1. gas-phase ligand exchange between Sn(C2H5)2(CH3)2 and Zn(C2H5)2 to form Sn(C2H5)3(CH3) and Zn(C2H5)(CH3): transition-state theory with Eckart tunneling on ωB97M-V//ωB97X-D3(BJ) (remark: not checked against measurements) log10 of the rate constant in cm³ molecule⁻¹ s⁻¹ (100 °C, high-pressure limit) -35.4, log10 of the rate constant in cm³ molecule⁻¹ s⁻¹ (200 °C, high-pressure limit) -31.5, log10 of the rate constant in cm³ molecule⁻¹ s⁻¹ (300 °C, high-pressure limit) -28.9, log10 of the rate constant in cm³ molecule⁻¹ s⁻¹ (400 °C, high-pressure limit) -27.0
2. gas-phase Ir(Me-amd)(CO)2 + H -> Ir(CH3NC(CH3)NCH2)(CO)2 + H2, Me-amd: N,N'-dimethylacetamidinate: transition-state theory with Eckart tunneling on r2SCAN-D4//ωB97X-D3(BJ) (remark: not checked against measurements) log10 of the rate constant in cm³ molecule⁻¹ s⁻¹ (100 °C, high-pressure limit) -9.0, log10 of the rate constant in cm³ molecule⁻¹ s⁻¹ (200 °C, high-pressure limit) -9.2, log10 of the rate constant in cm³ molecule⁻¹ s⁻¹ (300 °C, high-pressure limit) -9.4, log10 of the rate constant in cm³ molecule⁻¹ s⁻¹ (400 °C, high-pressure limit) -9.5
3. gas-phase ligand exchange between SiHCl(CH3)2 and Al(CH3)3 to form SiH(CH3)3 and Al(CH3)2Cl: transition-state theory with Eckart tunneling on PBE0-D3(BJ)//ωB97X-D3(BJ) (remark: not checked against measurements) log10 of the rate constant in cm³ molecule⁻¹ s⁻¹ (100 °C, high-pressure limit) -25.7, log10 of the rate constant in cm³ molecule⁻¹ s⁻¹ (200 °C, high-pressure limit) -23.5, log10 of the rate constant in cm³ molecule⁻¹ s⁻¹ (300 °C, high-pressure limit) -22.0, log10 of the rate constant in cm³ molecule⁻¹ s⁻¹ (400 °C, high-pressure limit) -20.9
4. gas-phase insertion MoCp2Cl2 + SiCl2 → Mo(SiCl3)Cp2Cl: transition-state theory with Eckart tunneling on PW6B95-D3(BJ)//ωB97X-D3(BJ) (remark: the same calculation in ωB97M-V missed its lab check on rates; spin-contaminated; may be far slower at low pressure) log10 of the rate constant in cm³ molecule⁻¹ s⁻¹ (100 °C, high-pressure limit) -15.2, log10 of the rate constant in cm³ molecule⁻¹ s⁻¹ (200 °C, high-pressure limit) -15.5, log10 of the rate constant in cm³ molecule⁻¹ s⁻¹ (300 °C, high-pressure limit) -15.6, log10 of the rate constant in cm³ molecule⁻¹ s⁻¹ (400 °C, high-pressure limit) -15.6
5. gas-phase protolysis Pt(CH3)2(cod) + CH3CH(CH3)OH → Pt(CH3CH(CH3)O)(CH3)(cod) + CH4, cod: 1,5-cyclooctadiene: transition-state theory with Eckart tunneling on ωB97M-V//ωB97X-D3(BJ) (remark: this method missed its lab check on rates) log10 of the rate constant in cm³ molecule⁻¹ s⁻¹ (100 °C, high-pressure limit) -32.9, log10 of the rate constant in cm³ molecule⁻¹ s⁻¹ (200 °C, high-pressure limit) -29.5, log10 of the rate constant in cm³ molecule⁻¹ s⁻¹ (300 °C, high-pressure limit) -27.3, log10 of the rate constant in cm³ molecule⁻¹ s⁻¹ (400 °C, high-pressure limit) -25.6
6. gas-phase protolysis Pt(MeCp)(CH3)F2 + HF → Pt(MeCp)F3 + CH4: transition-state theory with Eckart tunneling on r2SCAN-D4//ωB97X-D3(BJ) (remark: the same calculation in ωB97M-V missed its lab check on rates) log10 of the rate constant in cm³ molecule⁻¹ s⁻¹ (100 °C, high-pressure limit) -30.5, log10 of the rate constant in cm³ molecule⁻¹ s⁻¹ (200 °C, high-pressure limit) -26.8, log10 of the rate constant in cm³ molecule⁻¹ s⁻¹ (300 °C, high-pressure limit) -24.4, log10 of the rate constant in cm³ molecule⁻¹ s⁻¹ (400 °C, high-pressure limit) -22.7
7. gas-phase reaction Hf(CH3O)(MeCp)2(CH3) + SiH(NH2)3 → HfH(CH3O)(MeCp)(CH3) + Si(NH2)3(cyclo[C(CH3)CHCHCHCH]), second reactant: a molecular model of a hydride on nitride; surface modeled: silicon nitride: transition-state theory with Eckart tunneling on r2SCAN-D4//ωB97X-D3(BJ) (remark: not checked against measurements; another of the model's groups binds in the highest saddle, which may lie too low) log10 of the rate constant in cm³ molecule⁻¹ s⁻¹ (100 °C, high-pressure limit) -38.3, log10 of the rate constant in cm³ molecule⁻¹ s⁻¹ (200 °C, high-pressure limit) -33.8, log10 of the rate constant in cm³ molecule⁻¹ s⁻¹ (300 °C, high-pressure limit) -30.9, log10 of the rate constant in cm³ molecule⁻¹ s⁻¹ (400 °C, high-pressure limit) -28.8
8. gas-phase protolysis Cu(P(CH3)3)Cp + CH3OH → Cu(P(CH3)3)(CH3O) + CpH: transition-state theory with Eckart tunneling on PW6B95-D3(BJ)//ωB97X-D3(BJ) (remark: the same calculation in ωB97M-V missed its lab check on rates) log10 of the rate constant in cm³ molecule⁻¹ s⁻¹ (100 °C, high-pressure limit) -24.1, log10 of the rate constant in cm³ molecule⁻¹ s⁻¹ (200 °C, high-pressure limit) -22.1, log10 of the rate constant in cm³ molecule⁻¹ s⁻¹ (300 °C, high-pressure limit) -20.8, log10 of the rate constant in cm³ molecule⁻¹ s⁻¹ (400 °C, high-pressure limit) -19.9